Simulation summary

cubic HfB₁₂ (Fm3̄m, No. 225)
functional: the RPA on the rivals' mixture (on r2SCAN's orbitals)
E_RPA(compound) − E_RPA(competing phases): 60 meV per atom